{"compound": "amorphous phase of In-Ga-Zn-O with 1:1:2 cation stoichiometry", "system": "Zn atom (bonded to 4 O; 3.22 Å from the defect) at an O vacancy holding two H (charge +2; as one H on metal and a hydroxyl; the missing O was bonded to 1 In and 3 Zn; nearest metals Zn at 2.0 Å, Zn at 2.0 Å, In at 2.1 Å, Zn at 2.4 Å and Zn at 3.6 Å)", "method": "HSE06 on r2SCAN geometries", "remark": "such values missed their lab check; a learned potential made the glass", "quadrupole coupling C_Q of ⁶⁷Zn [MHz]": -19.2}